Calculated properties

MnFe3Pt [Fmm2, #42] / PBEsol+DMFT (remark: doubtful: the cells may differ in a second way, such as a distortion that only some of them made, so their differences needn't come from the stated change) / max. long-lived d moment (PM state): 3.272 Bohr magnetons / largest equal-time local magnetic moment of any d shell: 3.500 Bohr magnetons
Fe3GaAl2 [P4/mmm, #123], (110) surface plane, film thickness 8.1 Å / PBEsol+DMFT / max. long-lived d moment (PM state): 1.731 Bohr magnetons / largest equal-time local magnetic moment of any d shell: 2.236 Bohr magnetons / quasiparticle mass renormalization: 3.206
orthorhombic CuGeO3 [Pmma], sheet, 2 layers / PBEsol+DMFT (remark: not the ground state) / max. long-lived d moment (PM state): 0.864 Bohr magnetons / largest equal-time local magnetic moment of any d shell: 0.943 Bohr magnetons
BaPdP [P-6m2, #187] / PBEsol+DMFT / max. long-lived d moment (PM state): 0.024 Bohr magnetons / largest equal-time local magnetic moment of any d shell: 0.667 Bohr magnetons / quasiparticle mass renormalization: 1.018
MnAgZn [P4/nmm], (100) surface, 6.9 Å film / PBEsol+DMFT / max. long-lived d moment (PM state): 3.323 Bohr magnetons / largest equal-time local magnetic moment of any d shell: 3.507 Bohr magnetons
CrCo7 [P-6m2, #187] / PBEsol+DMFT / max. long-lived d moment (PM state): 0.607 Bohr magnetons / largest equal-time local magnetic moment of any d shell: 2.104 Bohr magnetons
Ti2CrN3 [C2/m], Bi substituting for Ti (site 2 of 3), 8.33% Bi / PBEsol+DMFT / max. long-lived d moment (PM state): 2.472 Bohr magnetons / largest equal-time local magnetic moment of any d shell: 2.807 Bohr magnetons
Y2Mo2O7 [Fd-3m, #227] / PBEsol+DMFT / max. long-lived d moment (PM state): 1.671 Bohr magnetons / largest equal-time local magnetic moment of any d shell: 2.144 Bohr magnetons
2H-VSe2 / PBEsol+DMFT / max. long-lived d moment (PM state): 0.587 Bohr magnetons / largest equal-time local magnetic moment of any d shell: 1.873 Bohr magnetons
Co4PtAl5 [P4/mmm, #123], (110) surface plane, film thickness 5.9 Å / PBEsol+DMFT / max. long-lived d moment (PM state): 0.432 Bohr magnetons / largest equal-time local magnetic moment of any d shell: 1.414 Bohr magnetons / quasiparticle mass renormalization: 1.620
Heusler Co2MnGa [Fm-3m], Pt substituting for Co, 1 in 16 / PBEsol+DMFT / max. long-lived d moment (PM state): 3.319 Bohr magnetons / largest equal-time local magnetic moment of any d shell: 3.523 Bohr magnetons
Rb3FeO3 [C2/m, #12], substitutional Ni on the Fe site, 1 out of 4 / PBEsol+DMFT / max. long-lived d moment (PM state): 4.636 Bohr magnetons / largest equal-time local magnetic moment of any d shell: 4.670 Bohr magnetons
MgIn2VO6 [R3, #146], neutral In vacancy (site 2 of 2), simulation box of 40 atoms / PBEsol+DMFT / max. long-lived d moment (PM state): 0.983 Bohr magnetons / largest equal-time local magnetic moment of any d shell: 1.563 Bohr magnetons
CoPt3Ni3 [Cm] / PBEsol+DMFT / max. long-lived d moment (PM state): 1.480 Bohr magnetons / largest equal-time local magnetic moment of any d shell: 1.892 Bohr magnetons / quasiparticle mass renormalization: 2.665
VW2TaS8 [P3m1, #156] / PBEsol+DMFT / max. long-lived d moment (PM state): 0.564 Bohr magnetons / largest equal-time local magnetic moment of any d shell: 1.842 Bohr magnetons
Mo3VSe3Te5 [P3m1, #156] / PBEsol+DMFT / max. long-lived d moment (PM state): 0.804 Bohr magnetons / largest equal-time local magnetic moment of any d shell: 1.995 Bohr magnetons
LaNiAgSi2 [P4/nmm, #129] / PBEsol+DMFT / max. long-lived d moment (PM state): 0.030 Bohr magnetons / largest equal-time local magnetic moment of any d shell: 0.997 Bohr magnetons / quasiparticle mass renormalization: 1.055
MnAl [Pm-3m], Be substituting for Mn, 6.25% Be / PBEsol+DMFT / max. long-lived d moment (PM state): 2.328 Bohr magnetons / largest equal-time local magnetic moment of any d shell: 2.767 Bohr magnetons
BiCo2F9 [P321] / PBEsol+DMFT (remark: not the ground state) / max. long-lived d moment (PM state): 3.815 Bohr magnetons / largest equal-time local magnetic moment of any d shell: 3.837 Bohr magnetons
Heusler MnCo2Si / PBEsol+DMFT / max. long-lived d moment (PM state): 3.299 Bohr magnetons / largest equal-time local magnetic moment of any d shell: 3.499 Bohr magnetons
YFe2AsP [Fmm2, #42] / PBEsol+DMFT / max. long-lived d moment (PM state): 0.197 Bohr magnetons / largest equal-time local magnetic moment of any d shell: 1.685 Bohr magnetons / quasiparticle mass renormalization: 1.287
FeIn2Se4 [I-42m, #121] / PBEsol+DMFT / max. long-lived d moment (PM state): 3.386 Bohr magnetons / largest equal-time local magnetic moment of any d shell: 3.453 Bohr magnetons
W6IrCo [Pm-3, #200] / PBEsol+DMFT / max. long-lived d moment (PM state): 0.464 Bohr magnetons / largest equal-time local magnetic moment of any d shell: 1.565 Bohr magnetons
MoAl5 [P6322], W substituting for Mo, 1 in 6 / PBEsol+DMFT / max. long-lived d moment (PM state): 0.018 Bohr magnetons / largest equal-time local magnetic moment of any d shell: 1.727 Bohr magnetons